Simulation summary

CoNi4 (space group R-3m, rhombohedral), neutral Co vacancy (V(Co)), 35-atom host supercell, Co-rich regime
functional: GGA-PBEsol
defect formation energy: 1.86 eV

Nb2MoAl3N6 (space group P3m1), neutral N vacancy (next to 1 Mo and 3 Nb), 48-atom cell, from the pure elements
functional: GGA-PBEsol
remark: doubtful: the cells may differ in a second way, such as a distortion that only some of them made, so their differences needn't come from the stated change
defect formation energy: 1.30 eV

W2Rh3Zn (space group P4/mmm, tetragonal), neutral W on the Zn site (W(Zn)), 24-atom cell, μi = μi(pure element)
functional: PET-OMat-S (machine-learned potential)
defect formation energy: 1.33 eV

Y6ZnTe3S2 (space group C2/m, monoclinic), neutral Te on the Y site (Te(Y)) (site 2 of 2), 36-atom cell, μi = μi(pure element)
functional: r²SCAN+rVV10+SOC
remark: doubtful: it includes the strain energy of another functional's geometry
defect formation energy: 1.68 eV

Ce4Rh12Si (space group Im-3m), neutral Rh-on-Ce antisite, 34-atom cell, from the pure elements
functional: MACE-MPA-0 (machine-learned potential)
defect formation energy: 4.01 eV

HfZr3N (space group Pm-3m), neutral Zr vacancy, 40-atom cell, from the pure elements
functional: PET-OMAD-S (machine-learned potential)
defect formation energy: 3.54 eV

YCoF5 (space group C2/c, monoclinic), neutral Co on the Y site (Co(Y)), 28-atom cell, μi = μi(pure element)
functional: r2SCAN meta-GGA
defect formation energy: 9.26 eV

Mo5S6Se4 (space group Cm, monoclinic), neutral S self-interstitial (S(i)), 30-atom cell, μi = μi(pure element)
functional: SevenNet-0+D3(BJ) (machine-learned potential)
defect formation energy: 1.63 eV

Pd4Ni2Ge2Si (space group Amm2), neutral Pd-on-Si antisite, 36-atom cell, from the pure elements
functional: HSE06 hybrid DFT
remark: doubtful: it includes the strain energy of another functional's geometry
defect formation energy: 4.36 eV

PbFe2HfO6 (space group Amm2, orthorhombic), neutral O vacancy (V(O)) (next to 2 Fe and 1 Hf), 30-atom cell, μi = μi(pure element)
functional: HSE06 hybrid DFT
remark: not the ground state; doubtful: it includes the strain energy of another functional's geometry
defect formation energy: 4.47 eV

Zn2Cr3GaSe8 (space group R-3m, rhombohedral), neutral Cr vacancy (V(Cr)), 28-atom cell, μi = μi(pure element)
functional: vdW-DF2
remark: not the ground state; doubtful: it includes the strain energy of another functional's geometry
defect formation energy: 2.63 eV

Ti6Ir7Al16 (space group Fm-3m), neutral Al-on-Ti antisite, 29-atom cell, from the pure elements
functional: HSE06 hybrid DFT
remark: doubtful: it includes the strain energy of another functional's geometry
defect formation energy: -0.01 eV